Calculated properties

* polar orthorhombic (Pca21) HfO2 with In on 6.25% of the cation sites and compensating vacancies on 1.56% of the O sites, (111) film at +2% biaxial strain, one quasi-random Hf30In2O63 cell, uniform polarization reversal with the polar and spacer layers swapping roles: HSE06 on r²SCAN+rVV10 geometries (remark: not checked against measurements; may be too low, as this method's own top may lie elsewhere; another path to the same state is lower) ferroelectric switching barrier 34.8 meV per formula unit